According to r²SCAN+U+rVV10, MgVCl4 (P2/m) has a site-averaged V spin moment (incl. induced contributions) of 3 μB.
According to r²SCAN+U, Ca2HfVO6 (P2_1/c, no. 14) has a site-averaged V spin moment (incl. induced contributions) of 1 μB.
According to r²SCAN, TaCrIr2 (P4/mmm) has a site-averaged Cr spin moment (incl. induced contributions) of 2.96 μB.
At the r²SCAN level, YHfCo4 (F-43m, no. 216) shows a site-averaged Co spin moment (incl. induced contributions) of 0.94 μB.
At the r²SCAN+U+rVV10 level, CuC2O4·3H2O (Pcca, no. 54) shows a site-averaged Cu spin moment (incl. induced contributions) of 1 μB.
According to r²SCAN+U, Na4CuTeO6 (C2/c, no. 15) has a site-averaged Cu spin moment (incl. induced contributions) of 1 μB.
At the r²SCAN level, MoMnRuAl (F-43m) shows a site-averaged Mn spin moment (incl. induced contributions) of 2.98 μB.
According to r²SCAN+U, LiMnVO4 (Cmcm, no. 63) has a site-averaged Mn spin moment (incl. induced contributions) of 5 μB.
According to r²SCAN, BaTcF6 (R-3, no. 148) has a site-averaged Tc spin moment (incl. induced contributions) of 3 μB.
According to r²SCAN+U+rVV10, KTi2Cl6 (C2/m, no. 12) has a site-averaged Ti spin moment (incl. induced contributions) of 1.5 μB.
According to r²SCAN+U, CaMnO3 (R-3, no. 148) has a site-averaged Mn spin moment (incl. induced contributions) of 3 μB.
At the r²SCAN+U level, Ag2MnF6 (P4_2/mnm, no. 136) shows a site-averaged Mn spin moment (incl. induced contributions) of 3 μB.
At the r²SCAN level, KAg2MoBr8 (P-1, no. 2) shows a site-averaged Mo spin moment (incl. induced contributions) of 2.1 μB.
At the r²SCAN+U level, CoGaTeO6 (C2/c, no. 15) shows a site-averaged Co spin moment (incl. induced contributions) of 4 μB.
At the r²SCAN+U level, alpha-FeF3 shows a site-averaged Fe spin moment (incl. induced contributions) of 5 μB.
According to r²SCAN+U, LiFeV(PO4)2(OH)2 (P1, no. 1) has a site-averaged Fe spin moment (incl. induced contributions) of 5 μB and a site-averaged V spin moment (incl. induced contributions) of 1 μB.
According to r²SCAN, FeCo3Al4 (P4/mmm) (remark: With all its spins parallel, the crystal lies 17 meV per spin above this order in r2SCAN, which is far more than in the model. So its spins don't follow the model, and none of these values can be relied on) has a site-averaged Fe spin moment (incl. induced contributions) of 2.11 μB.
At the r²SCAN+rVV10 level, Rb2TcIBr5 (I4mm, no. 107) shows a site-averaged Tc spin moment (incl. induced contributions) of 3 μB.
At the r²SCAN+U level, SrCa2CrF8 (Pmmm, no. 47) shows a site-averaged Cr spin moment (incl. induced contributions) of 4 μB.
At the r²SCAN+U level, LiFeWO4Cl (P2_1/m, no. 11) shows a site-averaged Fe spin moment (incl. induced contributions) of 4 μB.
According to r²SCAN, CaFePdGe2 (I-4m2, no. 119) has a site-averaged Fe spin moment (incl. induced contributions) of 2.87 μB.
According to r²SCAN, tetragonal perovskite SrCrO3 has a site-averaged Cr spin moment (incl. induced contributions) of 1.87 μB.
According to r²SCAN, Ba2ScOsO6 (Fm-3m, no. 225) has a site-averaged Os spin moment (incl. induced contributions) of 2.82 μB.
According to r²SCAN, ScHfCo (C2/m, no. 12) (remark: With all its spins parallel, the crystal lies 14 meV per spin above this order in r2SCAN, which is far less than in the model. So its spins don't follow the model, and none of these values can be relied on) has a site-averaged Co spin moment (incl. induced contributions) of 0.81 μB.
According to r²SCAN, Sr2FeTcO6 (I4/m, no. 87) has a site-averaged Fe spin moment (incl. induced contributions) of 2.99 μB.
At the r²SCAN level, Mn3Al9Ge (P6_3/mmc, no. 194) (remark: With all its spins parallel, the crystal lies 3.6 meV per spin above this order in r2SCAN, which is far more than in the model. So its spins don't follow the model, and none of these values can be relied on) shows a site-averaged Mn spin moment (incl. induced contributions) of 1.98 μB.
At the r²SCAN+U level, BiMnO(PO4) (P21/c) shows a site-averaged Mn spin moment (incl. induced contributions) of 5 μB.
At the r²SCAN+U+rVV10 level, NaCu2ZrCl8 (P-1, no. 2) shows a site-averaged Cu spin moment (incl. induced contributions) of 0.50 μB.
At the r²SCAN+U level, Li6FeCl8 (I4/mmm, no. 139) shows a site-averaged Fe spin moment (incl. induced contributions) of 4 μB.
According to r²SCAN, AlRhO2 (R-3m) has a site-averaged Rh spin moment (incl. induced contributions) of 0.34 μB.
At the r²SCAN+U level, CuGa2O4 (I41/amd) shows a site-averaged Cu spin moment (incl. induced contributions) of 1 μB.
According to r²SCAN+U, monoclinic EuI2 has a site-averaged Eu spin moment (incl. induced contributions) of 6.96 μB.